Q: What does r²SCAN+rVV10 with HSE06 band edges give for TlAgTe (100) (Pnma)/MgPdF6 (01-12) (R-3)?
A: The valence band offset ΔE_v (positive if lower in MgPdF6) is 3.60 eV and the conduction band offset ΔE_c (positive if lower in MgPdF6) is 0.241 eV.